Simulation summary

According to DFT-r2SCAN, Si2O3F2 [P321] has a magnetic moment of 0.00 μB/atom.
According to DFT-r2SCAN, Ga2WN4 [Pna21] has a magnetic moment of 0.00 μB/atom.
At the DFT-r2SCAN level, Ba3CS [R3m] (remark: the magnetic order is undecided) shows a magnetic moment of 0.00 μB/atom.
According to DFT-r2SCAN, Cu5RuO4 [P2_1/m] (remark: the magnetic order is undecided) has a magnetic moment of 0.00 μB/atom.